1. BAs (F-43m) with C on 3.12% of the B sites (1.1×10²¹ cm⁻³), periodic array of neutral dopants, at the undoped r2SCAN lattice, no spin-orbit coupling: HSE06 on r2SCAN geometries (remark: not checked against measurements) cell volume times rms matrix element of the dopant potential between conduction states separated by 0.66 Å⁻¹ and lying 0.01 eV from the band edge 62 eV Å³